First-principles data

crystal; space group; theory; remark; energy of mixing from LaSO and LaSeO in the Cmce structure [meV/atom]
monoclinic La4SeS3O4; Cm, monoclinic; vdW-DF2; doubtful: it includes the strain energy of another functional's geometry; 4.381